Calculated properties

Within r2SCAN with spin-orbit coupling, by independent particles and with the shift to HSE06's gap, where absorption reaches 1 per μm, BiTeSe (C2/m) (gap: HSE06, wavelength: 589, thickness: 500) is found to have an E(α = 1 μm⁻¹) with SOC of 0.55 eV.